First-principles data

1. barium zirconium titanium oxide Ba2ZrTiO6 in No. 225: GGA-PBEsol Poisson's ratio (Hill average) 0.245, longitudinal speed of sound in a polycrystal 7.082 km/s, transverse speed of sound in a polycrystal 4.118 km/s, elastic Debye temperature 569.6 K
2. scandium indium oxide ScInO3 in No. 221: r²SCAN Poisson's ratio (Hill average) 0.356, longitudinal speed of sound in a polycrystal 6.210 km/s, transverse speed of sound in a polycrystal 2.938 km/s, elastic Debye temperature 418.6 K
3. PbCNi3 in Pm-3m: LDA Poisson's ratio (Hill average) 0.384, longitudinal speed of sound in a polycrystal 4.983 km/s, transverse speed of sound in a polycrystal 2.162 km/s, elastic Debye temperature 323.1 K
4. cubic perovskite PbZrO3: GGA-PBE Poisson's ratio (Hill average) 0.283, longitudinal speed of sound in a polycrystal 5.806 km/s, transverse speed of sound in a polycrystal 3.193 km/s, elastic Debye temperature 432.9 K